Compound & Symmetry & Functional & Result \\
\hline
RhPd6Ag & C2/m & r2SCAN meta-GGA & mean Bader atomic volume of rhodium 14.8 Å³; mean Bader atomic volume of palladium 15.2 Å³; mean Bader atomic volume of silver 14.9 Å³ \\
Ag1 Cs2 Se6 & #2 & r2SCAN+rVV10 & mean Bader atomic volume of cesium 37.7 Å³; mean Bader atomic volume of silver 24.1 Å³; mean Bader atomic volume of selenium 32.7 Å³ \\
SrB4S7 & Pmn21 & r2SCAN meta-GGA & mean Bader atomic volume of strontium 18.9 Å³; mean Bader atomic volume of boron 3.7 Å³; mean Bader atomic volume of sulfur 22.9 Å³ \\
Ga3 Pt4 Zn4 & #71 & r2SCAN meta-GGA & mean Bader atomic volume of platinum 20.3 Å³; mean Bader atomic volume of zinc 13.2 Å³; mean Bader atomic volume of gallium 12.4 Å³ \\
Nb2 Pd1 Rh1 & #123 & r2SCAN meta-GGA & mean Bader atomic volume of niobium 14.0 Å³; mean Bader atomic volume of rhodium 17.3 Å³; mean Bader atomic volume of palladium 18.1 Å³ \\
Ba2Y(BO3)2Cl & P21/m & r2SCAN meta-GGA & mean Bader atomic volume of barium 25.0 Å³; mean Bader atomic volume of yttrium 12.1 Å³; mean Bader atomic volume of boron 1.7 Å³; mean Bader atomic volume of oxygen 15.7 Å³; mean Bader atomic volume of chlorine 32.7 Å³ \\
C6H11N3O6 & P-1 & r2SCAN+rVV10 & mean Bader atomic volume of carbon 8.5 Å³; mean Bader atomic volume of hydrogen 4.4 Å³; mean Bader atomic volume of oxygen 16.4 Å³; mean Bader atomic volume of nitrogen 8.9 Å³ \\
Ca3Th2HfAs6 & C2/m & r2SCAN+rVV10 & mean Bader atomic volume of calcium 14.1 Å³; mean Bader atomic volume of thorium 22.5 Å³; mean Bader atomic volume of hafnium 15.0 Å³; mean Bader atomic volume of arsenic 34.3 Å³ \\